Calculated properties

Compound & Space group & Case & Theory & Result \\
\hline
AlRuLa2O6 & I4/m, no. 87 & uniaxially strained by -1.2% along [001] & PBE & ⟨ε⊥⟩ 0.435 % \\
AlGaYN3 & Cm, no. 8 & Cm configuration, 57% heteroatomic pairs & WC & calculated energy gap 2.35 eV \\
GaSc3N4 & Pm, no. 6 & - & PBE & lowest optical phonon frequency at Γ (imaginary shown as negative) 95.51 1/cm \\
Rb2AgAsO4 & P21/m & - & HSE06@PBE & calculated energy gap 3.19 eV \\
PbGeO4 & Pmn2_1, no. 31 & - & PBEsol & calculated energy gap 0.19 eV \\
SnInAg9Sb & P4mm, no. 99 & uniaxially strained by +1.6% along [110] & PBE & electronic density of states near the Fermi level (within about 0.4 eV) 0.315 states/eV per atom; strain energy 1.094 meV/atom; applied uniaxial stress (σ > 0 for tension) 1.135 GPa \\
B2NP & Cm, no. 8 & - & r2SCAN & average volume per atom 9.7 Å³/atom \\
CuMgO2 & Pmc2_1, no. 26 & - & PET-OMat-S (machine-learned potential) & B0 123 GPa \\